First-principles data

We ran r2SCAN+rVV10 on SiH(NMe2)3 adsorbed on hydroxylated monoclinic HfO2(-111), with 2.3 terminal OH and 2.3 bridging OH per nm² (coverage 0.76 per nm², intact) and found that its shortest N(adsorbate)-Hf(surface) bond length is 2.53 Å, its shortest donor-H-to-acceptor distance in O-H···N hydrogen bonds from the surface is 2.15 Å, its largest Si-N bond length change upon adsorption is 0.100 Å, its largest C-N bond length change upon adsorption is 0.045 Å and its largest C-H bond length change upon adsorption is -0.012 Å.